Dy2O3 (space group Ia-3), B on O's site / HSE06 (remark: further charges may be stable; 4f levels left out) / (-/3-) defect level above the top of the valence band: 5.33 eV / (-/3-) defect level below the bottom of the conduction band: 0.15 eV
Rb₂SbB₃O₈ (space group P2₁/c, monoclinic), rubidium vacancy, 4e Wyckoff site, (x, y, z) = (0.25, 0.1, 0.02) / HSE06 (remark: further charges may be stable) / (0/-) defect level above the top of the valence band: 0.91 eV / (0/-) defect level below the bottom of the conduction band: 4.76 eV
Ag₂W₂O₇ (space group P1̄, triclinic), fluorine atom occupying an oxygen lattice site, 2i site at (0.17, 0.51, 0.7) / r2SCAN with HSE06 band edges (remark: further charges may be stable) / (+/0) defect level above the top of the valence band: 2.19 eV / (+/0) defect level below the bottom of the conduction band: 0.67 eV
ScWN3 (space group R3c), O on N's site / HSE06 / (+/0) defect level above the top of the valence band: 2.44 eV / (+/0) defect level below the bottom of the conduction band: 0.00 eV